We ran diffusion Monte Carlo on cohesion (with LDA's fixed nodes, against r2SCAN) on cubic dicalcium silicide and found that its change in cohesive energy on going from DFT to diffusion QMC is -0.20 eV per atom.